Calculated properties

compound, space group, system, method, "shortest Co–As separation, defect charge 0 [angstrom]", "Co off-site displacement, q = 0 [angstrom]", "shortest Co–As separation, defect charge -1 [angstrom]", "Co off-site displacement, q = -1 [angstrom]"
ordered AlSb0.75As0.25, "P-43m, No. 215", "substitutional Co on the Al site, an ordered alloy", HSE06, 2.43, 0.09, 2.46, 0.05